compound & space group & method & remark & result \\
\hline
orthorhombic NaFe(TeO$_{3}$)$_{2}$ & Pbca & r2SCAN+U & - & E_above_hull 0.0 meV atom⁻¹; density 5.14 g/cm³; heat of formation with spin-orbit effects included -1.470 eV/atom \\
orthorhombic C$_{11}$H$_{21}$AuCl$_{4}$N$_{2}$ & Cmc2$_{1}$ & r2SCAN+rVV10 & - & 2p orbital population per N atom (occupied states) 3.2; N 2p-band center vs. VBM (occupied states) -5.96 eV; 1s orbital population per H atom (occupied states) 0.7; H 1s-band center vs. VBM (occupied states) -4.82 eV; 5d orbital population per Au atom (occupied states) 9.0; Au 5d-band center vs. VBM (occupied states) -4.06 eV \\
triclinic C$_{22}$H$_{15}$ClN$_{2}$ & P$\bar{1}$ & r2SCAN+rVV10 & - & mean atomic volume 10 Å3/atom \\
cubic Fe$_{2}$TiSi & Fm$\bar{3}$m & DFT-r2SCAN & - & ratio of bulk modulus to shear modulus 1.47; compressional wave velocity 8.32 km s⁻¹; sound velocity v$_{T}$ (shear mode) 4.97 km s⁻¹; average elastic wave velocity v$_{m}$ 5.50 km s⁻¹; characteristic Debye temperature Θ 732 K; minimum lattice thermal conductivity 2.0 W/m·K \\
tetragonal Zr$_{8}$In & I4/mmm & DFT-r2SCAN & - & L* 80; CIELAB a* 2; b* (CIELAB color) 2; colour coordinate C* (CIELAB) 3 \\
ZrMnCo2Ir2Al2 & P-4m2 & DFT-r2SCAN & - & 4d orbital population per Zr atom (occupied states) 3.2; Zr 4d-band center vs. E$_{F}$ (occupied states) -3.20 eV; 3d orbital population per Mn atom (occupied states) 5.6; Mn 3d-band center vs. E$_{F}$ (occupied states) -2.46 eV; 3d orbital population per Co atom (occupied states) 7.9; Co 3d-band center vs. E$_{F}$ (occupied states) -1.80 eV \\
PaCu4Al2 & I4/mmm & DFT-r2SCAN & - & ρλ figure of merit along the worst transport axis 29.3 ×10⁻¹⁶ Ω m² \\
orthorhombic Mg$_{5}$Pt$_{2}$Ag & Pbam & DFT-r2SCAN & - & unscreened Drude ħω_p 5.58 eV; minimum Drude plasma frequency over polarization directions 5.36 eV; energy of the lowest-lying plasmon 10.68 eV; localized surface plasmon resonance quality factor −ε$_{1}$/ε$_{2}$ at 633 nm 2.2; solar absorptance of an opaque sample 20 %; visible light transmittance of a 10 nm film 37 % \\
Na5Dy4Si4O16F & I-4 & r2SCAN shifted to the HSE06 gap & 4f levels left out & photon energy hν at the 1 per micron onset of direct absorption 7.01 eV; theoretical absorption edge offset above E$_{g}$ 0.35 eV; photon energy hν at the 10 per micron onset of direct absorption 7.77 eV; absorption coefficient at 589 nm from direct transitions 0.00 per μm; ideal solar cell efficiency for a 0.5 μm thick absorber with direct absorption only 0.0 % \\
triclinic C$_{10}$H$_{10}$CrO$_{5}$S & P$\bar{1}$ & r2SCAN+rVV10 & - & 2p orbital population per O atom (occupied states) 4.4; O 2p-band center vs. VBM (occupied states) -6.36 eV; 3p orbital population per S atom (occupied states) 3.7; S 3p-band center vs. VBM (occupied states) -3.45 eV \\
tetragonal AgAu$_{7}$Ga$_{2}$ & I4/mmm & DFT-r2SCAN & - & electric field gradient V$_{zz}$ at Ag 0.75 ×10²¹ V/m²; EFG asymmetry parameter η at the Ag site 0.00 \\
La2MgIn & P4/mmm & DFT-r2SCAN & - & 5d orbital population per La atom (occupied states) 2.4; La 5d-band center vs. E$_{F}$ (occupied states) -1.31 eV; 4f orbital population per La atom (occupied states) 0.1; La 4f-band center vs. E$_{F}$ (occupied states) -0.73 eV; 5s orbital population per In atom (occupied states) 1.2; In 5s-band center vs. E$_{F}$ (occupied states) -5.27 eV \\
Ag2Mo2O7 & P-1 & r2SCAN shifted to the HSE06 gap & - & photon energy hν at the 1 per micron onset of direct absorption 3.19 eV; theoretical absorption edge offset above E$_{g}$ 0.10 eV; photon energy hν at the 10 per micron onset of direct absorption 3.43 eV; absorption coefficient at 589 nm from direct transitions 0.00 per μm; ideal solar cell efficiency for a 0.5 μm thick absorber with direct absorption only 2.8 % \\
monoclinic Y$_{2}$AlGe$_{6}$ & C2/m & DFT-r2SCAN & - & average Bader volume per Y atom 16.3 Å³; average Bader volume per Al atom 8.1 Å³; average Bader volume per Ge atom 23.6 Å³ \\
orthorhombic CoPSe & Pca2$_{1}$ & DFT-r2SCAN & - & elastic stiffness constant C$_{11}$ 347 GPa; elastic stiffness constant C$_{12}$ 43.1 GPa; elastic stiffness constant C$_{13}$ 42.3 GPa; elastic stiffness constant C$_{22}$ 327 GPa; elastic stiffness constant C$_{23}$ 38.8 GPa; elastic stiffness constant C$_{33}$ 354 GPa \\
NpBr3 & Cmcm & r2SCAN+rVV10 & - & hole effective mass along the a axis 2.5 m_e; hole effective mass along the b axis 40 m_e \\
monoclinic YNb(PO$_{4}$)$_{2}$(SO$_{4}$) & Cc & DFT-r2SCAN & - & electron effective mass 5.60 m_e \\
tetragonal Ta$_{5}$Nb$_{4}$Ir & P4/mmm & DFT-r2SCAN & - & average net Bader charge per Ta atom 0.22 e; average net Bader charge per Nb atom 0.13 e; average net Bader charge per Ir atom -1.64 e \\
tetragonal Rb$_{2}$CaMgSb$_{2}$ & P$\bar{4}$m2 & r2SCAN+rVV10 shifted to the HSE06 gap & - & static refractive index n(0) 2.58; ion-clamped dielectric constant 6.65; n at 589 nm 3.08; long-wavelength birefringence 0.041; birefringence at 589 nm 0.062; photon energy hν at the 1 per micron onset of direct absorption 1.98 eV \\
orthorhombic Ag$_{2}$AlF$_{5}$ & Cmcm & r2SCAN shifted to the HSE06 gap & - & refractive index along the a axis at 589 nm 1.55; b-axis refractive index at 589 nm 1.56; refractive index along the c axis at 589 nm 1.62 \\
monoclinic Pd$_{5}$Cu$_{2}$Ag$_{5}$ & C2/m & DFT-r2SCAN & - & R(450 nm) 52 %; R(550 nm) 57 %; R(633 nm) 60 %; R(650 nm) 60 % \\
monoclinic Pb$_{2}$CuNpO$_{8}$ & C2/m & DFT-r2SCAN & - & energy offset ΔE to the next same-spin valence band 0.04 eV \\
monoclinic Hf$_{4}$Zr$_{2}$In$_{3}$C$_{3}$ & C2/c & DFT-r2SCAN & - & 5p orbital population per In atom (occupied states) 2.2; In 5p-band center vs. E$_{F}$ (occupied states) -2.45 eV; 2p orbital population per C atom (occupied states) 3.3; C 2p-band center vs. E$_{F}$ (occupied states) -3.48 eV \\
ScZrIrCu & F-43m & DFT-r2SCAN & - & λ$_{dip}$ (reflectance) 440 nm; R at the reflectance dip 30 % \\